ZrBe$_2$Ge$_2$ (space group I4/mmm, #139) by GGA-PBE → density 5.78 g/cm³, energy above competing phases 308 meV/atom, cohesive energy 4.32 eV/atom, states at Fermi level 0.29 per eV per atom
Al$_5$Si$_5$C$_4$N$_6$ (space group P3m1, #156) by r²SCAN → density 3.29 g/cm³, energy above competing phases 95 meV/atom, cohesive energy 5.98 eV/atom, states at Fermi level 0.06 per eV per atom
MgCrMoO$_4$ (space group P$\bar{4}$m2, #115) by r²SCAN+U → density 5.00 g/cm³, energy above competing phases 10 meV/atom
K$_2$BaTi$_2$N$_4$ (space group I4$_1$/acd, #142) by GGA-PBEsol → density 3.95 g/cm³
LiRaCl$_3$ (space group R$\bar{3}$c, #167) by r²SCAN → density 4.62 g/cm³, energy above competing phases 14 meV/atom, cohesive energy 3.94 eV/atom
demicheleite-(I) (BiSI) (space group Pnma, #62) by rev-vdW-DF2 → density 6.61 g/cm³; vs measured: density = 6.87 g/cm³ (298 K, X-ray)
Sc$_4$B$_3$C (space group R$\bar{3}$m, #166) by r²SCAN → density 3.38 g/cm³, cohesive energy 5.97 eV/atom
NbSeCl (space group R3m, #160) by r²SCAN+D4 → density 5.12 g/cm³, energy above competing phases 49 meV/atom